Computed values

Compound; Space group; System; Theory; Result
tetragonal Pt₃PdS₄(120) surface; P4₂/m, tetragonal; -; r2SCAN meta-GGA; surface energy 1.1 J/m2
tetragonal FeErC(102) surface; P4₂/mmc, tetragonal; -; r2SCAN meta-GGA; work function 3.5 eV
BaS8; C2/c; -; HSE06 hybrid DFT; "calculated least direct gap 2.62 eV; calculated band gap with spin-orbit coupling 2.55 eV"
orthorhombic ReVB₂; Amm2, orthorhombic; -; r2SCAN meta-GGA; resistivity at 300 K of a square wire 8 nm wide in r2SCAN 19.7 μΩ cm
triclinic ScTeSe; P-1, triclinic; temperature: 600, bands: hse06, carriers: electrons, doping: 19; AMSET without the carriers' screening of phonons (r2SCAN's bands fitted to HSE06's, with spin-orbit coupling); "mobility of electrons at 600 K by AMSET 71 cm²/(V s); mobility of electrons at 600 K by AMSET along the second-best axis 3 cm²/(V s); share of polar phonons in the pure crystal's scattering of electrons at 600 K 56 %; rate at which polar phonons scatter electrons in the pure crystal at 600 K 68.7 per ps; mobility with 10¹⁹ electrons per cm³ at 600 K by AMSET 63 cm²/(V s); conductivity with 10¹⁹ electrons per cm³ at 600 K by AMSET 101 S/cm"
delafossite CuAlO2; R-3m; -; PBEsol with ACBN0's U's; mean U of the most electronegative anion's p shell by ACBN0 6.7 eV
monoclinic ordered MgIn₀.₂₅Ga₀.₇₅SbSe; Pm, monoclinic; -; r2SCAN+rVV10; bulk modulus 51 GPa
K2ZnV2O7; P42/mnm; temperature: 300; Boltzmann equation in r2SCAN+rVV10; mean width of the phonons, as a share of their frequency, at 300 K by the Boltzmann equation in r2SCAN 10.23 %
hexagonal SnCsSb; P6₃mc, hexagonal; temperature: 600, bands: hse06, carriers: electrons, doping: 19; AMSET without the carriers' screening of phonons (r2SCAN's bands fitted to HSE06's, with spin-orbit coupling); "mobility of electrons at 600 K by AMSET 290 cm²/(V s); mobility of electrons at 600 K by AMSET along the second-best axis 335 cm²/(V s); share of polar phonons in the pure crystal's scattering of electrons at 600 K 92 %; rate at which polar phonons scatter electrons in the pure crystal at 600 K 38.6 per ps; mobility with 10¹⁹ electrons per cm³ at 600 K by AMSET 186 cm²/(V s); conductivity with 10¹⁹ electrons per cm³ at 600 K by AMSET 299 S/cm"
Al4B6O15; R3; -; r2SCAN, quasi-harmonic to first order; "mean linear thermal expansion at 300 K by r2SCAN 4.0 10⁻⁶/K; mean linear thermal expansion from 300 to 1000 K by r2SCAN 5.8 10⁻⁶/K; mean Grüneisen parameter at 300 K by r2SCAN 0.54; thermal pressure coefficient at 300 K by r2SCAN 1.22 MPa/K"
orthorhombic NiCoB₂(110) surface; Amm2, orthorhombic; -; r2SCAN meta-GGA; surface energy 1.9 J/m2
trigonal Fe₂WTiNaAsTe₂; P3m1, trigonal; temperature: 300; Boltzmann equation in PET-MAD, on a structure that the potential relaxed and DFT didn't; "mean lattice thermal conductivity at 300 K by the Boltzmann equation in a learned potential 4.38 W/(m K); lattice thermal conductivity in its best direction at 300 K by the Boltzmann equation in a learned potential 6.11 W/(m K); lattice thermal conductivity in its worst direction at 300 K by the Boltzmann equation in a learned potential 0.90 W/(m K); ratio of the best direction's lattice thermal conductivity to the worst's at 300 K by the Boltzmann equation in a learned potential 6.77; mean lattice thermal conductivity with one isotope of each element at 300 K by the Boltzmann equation in a learned potential 4.46 W/(m K); mean width of the phonons, as a share of their frequency, at 300 K by the Boltzmann equation in a learned potential 1.21 %"